When the lithium niobium fluoride LiNbF6 (R-3) is calculated with PW91, the formation enthalpy is -3.21 eV/atom.